Simulation summary

Q: What does HSE give for Ta2WTiC2 (Pm) (remark: doubtful: it includes the strain energy of another functional's geometry)?
A: The ΔH_f is -0.66 eV per atom.

Task: estimate the r2SCAN+rVV10 result for SnPbSe2 (P6_3mc, hexagonal) (remark: without LO-TO splitting).
Answer: top zone-centre optical mode 210 1/cm

Q: What does r²SCAN give for ScTiAu4Al2 (P4/mmm, tetragonal)?
A: The density is 11.41 g cm⁻³, the ⟨d_NN⟩ is 2.788 Å, the lattice constant a is 4.540 Å, the unit cell dimension c is 6.596 Å and the average of the 14 shortest interatomic distances from the Au site is 2.992 Å.

Task: estimate the HSE result for MgCdZn2O4 (Cmmm, orthorhombic).
Answer: V/N 10.5 Å³ per atom